{"compound": "low-density amorphous InGaZnO4 (4.75 g/cm³)", "system": "Ga atom (bonded to 4 O; 3.56 Å from the defect) at interstitial H (charge +1; as a hydroxyl; nearest metals Ga at 2.4 Å, In at 2.7 Å, Zn at 2.9 Å, In at 2.9 Å and Zn at 3.2 Å)", "method": "DFT-r2SCAN", "remark": "not checked against measurements; a learned potential made the glass; without the cell's charged background, about 0.2 eV higher per unit of positive charge; with the core hole its sign may differ", "initial-state Ga 1s core-level binding energy shift relative to the Ga average in the defect-free film [eV]": -0.10, "initial-state contribution to the Ga 1s binding energy shift, referenced to the same atom with no defect present [eV]": 0.05}